Simulation summary

We ran LDA on SrLaZn2Sb2 [P-3m1, No. 164] and found that its mean density of states in a window of roughly ±0.2 eV centred on EF is 0.524 states/eV per atom.
We ran HSE06 on ZrSi2 (zirconium disilicide) [I4/mmm, No. 139] and found that its mean density of states in a window of roughly ±0.2 eV centred on EF is 0.606 states/eV per atom and its average Fermi velocity is 5.901 10⁵ m/s.
We ran HSE06 on RuAgZn2 [Fm-3m, No. 225] and found that its mean density of states in a window of roughly ±0.2 eV centred on EF is 0.253 states/eV per atom, its average Fermi velocity is 7.231 10⁵ m/s, its isotropic shear modulus μ (Hill approximation) is 66.01 GPa, its E_VRH is 172.5 GPa, its c11 is 202.0 GPa and its c12 is 122.3 GPa.
We ran optB86b-vdW on Sn2TaSe4Te2 [C2/m] (+1% biaxial strain in the (001) plane) and found that its mean density of states in a window of roughly ±0.2 eV centred on EF is 0.504 states/eV per atom.
When Sn3TeS3Se2 [P3m1, No. 156] is calculated with HSEsol, the mean density of states in a window of roughly ±0.2 eV centred on EF is 0.111 states/eV per atom.
We ran LDA on Fe9Ge [C2/m, No. 12] and found that its mean density of states in a window of roughly ±0.2 eV centred on EF is 0.846 states/eV per atom, its spin polarization near EF is -5.84 % and its maximum site-projected spin moment is 2.390 Bohr magnetons.
We ran PBEsol on HfLiZn [P-6m2, No. 187] (on the lattice of HfCuZn) and found that its mean density of states in a window of roughly ±0.2 eV centred on EF is 0.868 states/eV per atom, its average Fermi velocity is 2.821 10⁵ m/s, its intraband plasma frequency ωp (isotropic average) is 4.233 eV, its intraband plasma energy for polarisation parallel to the basal plane is 3.458 eV, its c-axis unscreened plasma energy is 5.463 eV and its ⟨ρλ⟩ (orientational average) is 9.822 10⁻¹⁶ Ω m².
When B19 NbPt is calculated with HSE06, the mean density of states in a window of roughly ±0.2 eV centred on EF is 0.626 states/eV per atom and the average Fermi velocity is 4.957 10⁵ m/s.
We ran PBEsol on Ag2LaAs2 [P-3m1, No. 164] and found that its mean density of states in a window of roughly ±0.2 eV centred on EF is 0.582 states/eV per atom, its isotropic shear modulus μ (Hill approximation) is 21.34 GPa, its E_VRH is 58.88 GPa, its c11 is 124.9 GPa, its c12 is 55.58 GPa and its c13 is 64.40 GPa.
We ran HSE06 on Sn2SiC [P3m1, No. 156] (remark: doubtful) and found that its mean density of states in a window of roughly ±0.2 eV centred on EF is 0.276 states/eV per atom.
When YAg2Si2 [I4/mmm, No. 139] is calculated with r²SCAN, the mean density of states in a window of roughly ±0.2 eV centred on EF is 0.195 states/eV per atom, the intraband plasma frequency ωp (isotropic average) is 4.444 eV, the intraband plasma energy for polarisation parallel to the basal plane is 4.532 eV, the c-axis unscreened plasma energy is 4.262 eV, the ⟨ρλ⟩ (orientational average) is 21.79 10⁻¹⁶ Ω m² and the ρλ perpendicular to the c-axis is 22.17 10⁻¹⁶ Ω m².
When α-VIr (-0.5% uniaxial strain along [100]) is calculated with r²SCAN, the mean density of states in a window of roughly ±0.2 eV centred on EF is 0.491 states/eV per atom, the average Fermi velocity is 3.146 10⁵ m/s, the elastic strain energy is 0.305 meV atom⁻¹ and the σ_uniaxial (tensile > 0) is -1.690 GPa.
We ran LDA on SrPdAg [P-6m2, No. 187] and found that its mean density of states in a window of roughly ±0.2 eV centred on EF is 0.323 states/eV per atom and its average Fermi velocity is 8.068 10⁵ m/s.
When TiNb2Mo5 [I4/mmm] is calculated with r2SCAN+SOC, the mean density of states in a window of roughly ±0.2 eV centred on EF is 0.740 states/eV per atom.
We ran revTPSS on RuSn2 [I4/mcm] (+1.6% biaxial strain in the (100) plane, other dimensions held) and found that its mean density of states in a window of roughly ±0.2 eV centred on EF is 0.652 states/eV per atom.
When Sc2SbSe [P-6m2, No. 187] is calculated with r²SCAN, the mean density of states in a window of roughly ±0.2 eV centred on EF is 0.453 states/eV per atom, the average Fermi velocity is 4.415 10⁵ m/s, the intraband plasma frequency ωp (isotropic average) is 3.306 eV, the intraband plasma energy for polarisation parallel to the basal plane is 3.143 eV, the c-axis unscreened plasma energy is 3.608 eV and the ⟨ρλ⟩ (orientational average) is 20.87 10⁻¹⁶ Ω m².
When SrScPt2Zn [I-4m2, No. 119] is calculated with HSE06, the mean density of states in a window of roughly ±0.2 eV centred on EF is 0.424 states/eV per atom.
When ZrW2S6 [C2/m, No. 12] is calculated with r2SCAN+SOC, the mean density of states in a window of roughly ±0.2 eV centred on EF is 0.276 states/eV per atom.
We ran LAK on ZrCo2P2 [P-3m1] (+1% uniaxial strain along [11-20]) and found that its mean density of states in a window of roughly ±0.2 eV centred on EF is 0.815 states/eV per atom.
We ran vdW-DF3-opt2 on CaRhNiSi2 [I-4m2] (+2.4% uniaxial strain along [110]) and found that its mean density of states in a window of roughly ±0.2 eV centred on EF is 0.590 states/eV per atom, its elastic strain energy is 3.415 meV atom⁻¹ and its σ_uniaxial (tensile > 0) is 2.570 GPa.
We ran r²SCAN on MgTiNiCu [F-43m, No. 216] and found that its mean density of states in a window of roughly ±0.2 eV centred on EF is 0.797 states/eV per atom, its average Fermi velocity is 3.423 10⁵ m/s, its intraband plasma frequency ωp (isotropic average) is 4.480 eV and its ⟨ρλ⟩ (orientational average) is 9.395 10⁻¹⁶ Ω m².
We ran r²SCAN on Hf2MoRu [P4/mmm] and found that its mean density of states in a window of roughly ±0.2 eV centred on EF is 0.987 states/eV per atom, its average Fermi velocity is 4.580 10⁵ m/s, its isotropic shear modulus μ (Hill approximation) is 67.12 GPa, its E_VRH is 180.0 GPa, its c11 is 263.9 GPa and its c12 is 168.1 GPa.
When In4SbN3 [Pm-3m, No. 221] is calculated with r²SCAN, the mean density of states in a window of roughly ±0.2 eV centred on EF is 0.420 states/eV per atom.
We ran HSE06 on V3Se2 [I4/mmm, No. 139] and found that its mean density of states in a window of roughly ±0.2 eV centred on EF is 0.394 states/eV per atom.
When In2SnPb [I-4m2, No. 119] (+2% uniaxial strain along [010], other dimensions held) is calculated with PBEsol, the mean density of states in a window of roughly ±0.2 eV centred on EF is 0.533 states/eV per atom.
When PdAlTe4 [C2/m] (-2.4% biaxial strain in the (001) plane) is calculated with r²SCAN, the mean density of states in a window of roughly ±0.2 eV centred on EF is 0.438 states/eV per atom.
We ran HSE06 on Pt6CdAg3 [Pm, No. 6] (+2.25% biaxial strain in the (010) plane, other dimensions held) and found that its mean density of states in a window of roughly ±0.2 eV centred on EF is 0.434 states/eV per atom, its elastic strain energy is 19.64 meV atom⁻¹ and its average in-plane stress (σxx + σyy)/2 (tensile > 0) is 8.279 GPa.
When CuSnPTe [R3m, No. 160] (on the lattice of CuSnAsTe) is calculated with PBEsol, the mean density of states in a window of roughly ±0.2 eV centred on EF is 0.271 states/eV per atom and the average Fermi velocity is 4.207 10⁵ m/s.
We ran HSE06 on CoSn2 [I4/mcm] (-1.2% uniaxial strain along [100]) and found that its mean density of states in a window of roughly ±0.2 eV centred on EF is 0.317 states/eV per atom, its elastic strain energy is 1.794 meV atom⁻¹ and its σ_uniaxial (tensile > 0) is -2.748 GPa.
We ran AM05 on LaSr4 [R-3m, No. 166] and found that its mean density of states in a window of roughly ±0.2 eV centred on EF is 1.191 states/eV per atom.
When Hf2GaZn3 [R-3m, No. 166] is calculated with HSE06, the mean density of states in a window of roughly ±0.2 eV centred on EF is 0.565 states/eV per atom.
We ran HSE06 on LaIrSiN [P4/nmm] and found that its mean density of states in a window of roughly ±0.2 eV centred on EF is 0.211 states/eV per atom.